We ran GFN1-xTB (tight binding) on InGa2As3 (space group P3m1) and found that its lowest zone-center optical phonon frequency (negative if imaginary) is 26.62 cm⁻¹.
When ZrTi3O8 (space group Pmmm, No. 47) is calculated with GFN1-xTB (tight binding), the average volume per atom is 9.9 Å3/atom.
When rock-salt LaSe (space group Fm-3m) (at 1.5 GPa) is calculated with DFT (PBE) (remark: without LO-TO splitting), the highest Γ-point phonon frequency is 184 cm⁻¹.
When W2SSe3 (space group C2/m, No. 12) is calculated with r2SCAN+D3(BJ), the length of lattice vector a is 26.49 Å, the b is 3.266 Å, the lattice constant c is 5.654 Å, the density is 8.837 g cm⁻³, the average nearest-neighbor distance is 2.467 Å and the interaxial angle β in the conventional cell is 101.9 degrees.
When GeScInSe4 (space group I-4m2, No. 119) (under uniaxial strain of -1% in the [001] direction) is calculated with MACE-MPA-0 (machine-learned potential), the average volume per atom is 24.6 Å3/atom.
We ran DFT (PBEsol) on rutile TiO2 (space group P42/mnm) (at 6 GPa) and found that its calculated smallest direct gap is 1.849 eV. When TiO2 (rutile, P42/mnm) at ambient pressure is measured, the smallest direct gap is 3.2 eV.
We ran HSE06 hybrid DFT on macedonite (lead(II) titanate) (remark: doubtful: it includes the strain energy of another functional's geometry) and found that its energy relative to the Pm-3m phase is -45.41 meV/atom.
We ran GFN1-xTB (tight binding) on In2PAs (space group P-4m2, No. 115) and found that its energy relative to the R-3m phase is 210.5 meV/atom.
When Ge3HfO8 (space group Immm) (-1.5% uniaxial strain along [010]) is calculated with DFT (PBEsol), the conduction-band effective mass is 0.27 m₀.
When WO3 (space group P4/nmm) is calculated with PW91, the calculated VBM–CBM gap is 0.60 eV. Experiment gives WO3 (phase not stated) a band gap of 2.8 eV (orthorhombic).
When CoFe (space group Cmm2, No. 35) (+4.5% (010) biaxial strain) is calculated with WC (remark: doubtful: it includes the strain energy of another functional's geometry), the strain energy is 41.23 meV/atom.
When MoV2 (space group Fd-3m, No. 227) is calculated with DFT (PBE), the average volume per atom is 14.3 Å3/atom.
We ran DFT (PBE) on Si2CN4 (space group Aea2) (-2% biaxial strain in the (001) plane) and found that its distance from Si to its farthest first-shell neighbor is 1.731 Å and its lattice strain perpendicular to the (001) planes is 0.415 %.
When HfSi5N8 (space group I-4) (+1.6% uniaxial strain along [001], other dimensions held) is calculated with PET-MAD-S 1.6 (machine-learned potential), the strain energy is 2.430 meV/atom and the uniaxial tensile stress (negative in compression) is 4.722 GPa.
We ran DFT (PBEsol) on GeSi2O6 (space group C222, No. 21) (-1.5% (001) biaxial strain) and found that its distance from O to its farthest first-shell neighbor is 1.728 Å and its lattice strain perpendicular to the (001) planes is 1.842 %.
When Cs2VPbCl6 (space group Fm-3m, No. 225) is calculated with DFT (PBEsol), the isotropic shear modulus μ (Hill approximation) is 14.68 GPa, the Hill-averaged Young's modulus is 38.32 GPa, the elastic tensor component C11 is 69.83 GPa, the elastic tensor component C12 is 14.21 GPa, the elastic tensor component C44 is 9.29 GPa and the highest spin magnetic moment among all atomic sites is 2.541 μB.
When TaNbVN3 (space group P-6, No. 174) (-3% (0001) biaxial strain) is calculated with PET-MAD-S 1.6 (machine-learned potential), the average volume per atom is 10.2 Å3/atom.
We ran r2SCAN meta-GGA on Al5P4As (space group Cm, No. 8) and found that its density is 2.647 g cm⁻³, its average nearest-neighbor distance is 2.376 Å, its length of lattice vector a is 12.93 Å, its b is 3.898 Å, its lattice constant c is 9.547 Å and its interaxial angle β in the conventional cell is 119.5 degrees.
We ran DFT (PBEsol) on La3Sn (space group Pm-3m, No. 221) and found that its bulk modulus B_0 is 49 GPa.
We ran PET-OMat-S (machine-learned potential) on SnSi5C6 (space group P3m1, No. 156) (under 1.5 GPa pressure) (remark: without LO-TO splitting) and found that its highest Γ-point phonon frequency is 913 cm⁻¹.
We ran rev-vdW-DF2 on Mn2PBr (space group R3m, No. 160) (under 3 GPa pressure) and found that its average volume per atom is 17.9 Å3/atom.
We ran DFT (PBE) on Zn6Se5Te (space group P3m1, No. 156) and found that its directional harmonic mean hole mass ⟨1/m_h*⟩⁻¹ is 0.268 m₀, its isotropic shear modulus μ (Hill approximation) is 25.55 GPa, its Hill-averaged Young's modulus is 66.10 GPa, its elastic tensor component C11 is 89.35 GPa and its elastic tensor component C12 is 39.11 GPa.
When Fe3CoNi8 (space group P2/m) is calculated with DFT (PBE), the magnetic moment per atom is 1.27 μB/atom.
We ran DFT (PBEsol) on SiGe5N8 (space group Pm) (-1% uniaxial strain along [010]) and found that its conduction-band effective mass is 0.30 m₀.